Computed values

We ran r2SCAN+rVV10 on the ligand transfer F* + SiHCl(CH3)2 → Cl* + SiHF(CH3)2, which hands Cl to a top Li atom (originally bonded to 5 F) on LiF(100) (1.18 nm² cell) and found that its zero-point correction to the adsorption energy before reaction is 0 eV.

We ran r2SCAN+rVV10 on the ligand transfer F* + TiCl4 → Cl* + TiFCl3, which hands Cl to the added Zn atom (originally bonded to 5 F) on ZnF2(110) with one added ZnF2 unit (1.65 nm² cell) (remark: the product has a lower form) and found that its length of the new Cl-Zn bond in the product is 2.09 Å.

We ran PBEsol on a single Ta adatom at an A step (with a square microfacet) of Zr(0001) (remark: the same calculation in r2SCAN+rVV10 missed its lab check on metal adatoms; the adatom is metastable, as it's lower once it enters or rearranges the surface) and found that its adsorption energy at the step's foot, from the free atom (negative if bound) is -7.605 eV.

When the HfN(100) surface step HfNCl(a) → HfCl(a) + N(a) (Hf/N-terminated face) is calculated with harmonic transition-state theory on rev-vdW-DF2 (remark: this method missed its lab check on barriers), the log10 of the forward rate constant in s⁻¹ (200 °C) is -21.5, the log10 of the forward rate constant in s⁻¹ (300 °C) is -15.5, the log10 of the forward rate constant in s⁻¹ (400 °C) is -11.3 and the log10 of the backward rate constant in s⁻¹ (300 °C, per site at unit coverages) is 9.9.

We ran r2SCAN+rVV10 on a neutral Mg atom on In's site in clean InAs(110) (1.57 nm² cell) (remark: this method missed its lab check) and found that its segregation energy from the sixth atomic layer to the top atomic layer (negative if favourable) is 0.05 eV, its segregation energy from the sixth atomic layer to the second atomic layer (negative if favourable) is 0.06 eV, its segregation energy from the sixth atomic layer to the third atomic layer (negative if favourable) is 0.01 eV and its segregation energy from the sixth atomic layer to the fourth atomic layer (negative if favourable) is -0.01 eV.

When the aqueous cleavage of the Si-O bond of Si(CH3)2-O in the ring Si(CH3)2O(SiH2O)3 (a cluster model of a low-k organosilicate) by F⁻ (3 further explicit waters, etchant at 1 mol/L, associative path) is calculated with ωB97M-V/C-PCM//B3LYP-D4 (remark: this method missed its lab check), the Gibbs energy of the reactant complex relative to the separated reactants (25 °C) is 46.8 kJ/mol, the Gibbs energy of the first transition state relative to the separated reactants (Si-F forms, 25 °C) is 62.3 kJ/mol, the Gibbs energy of the intermediate relative to the separated reactants (adduct, 25 °C) is 58.0 kJ/mol, the Gibbs energy of the second transition state relative to the separated reactants (Si-O breaks, 25 °C) is 77.2 kJ/mol and the Gibbs energy of the product complex relative to the separated reactants (25 °C) is 58.8 kJ/mol.

We ran RPBE//rev-vdW-DF2 on CHCNH2 on Co/Si-terminated CoSi2(110) (remark: the same calculation in rev-vdW-DF2 missed its lab check on binding energies) and found that its harmonic free energy of adsorption at 10 Pa (200 °C) is -0.68 eV, its harmonic free energy of adsorption at 10 Pa (300 °C) is -0.39 eV and its harmonic free energy of adsorption at 10 Pa (400 °C) is -0.11 eV.

When O replacing P in cubic GaP (charge -1, Cs symmetry, local vibrational mode: the only one) is calculated with PBEsol at r2SCAN's lattice, the harmonic wavenumber (64-site cell, one k-point) is 516 cm-1.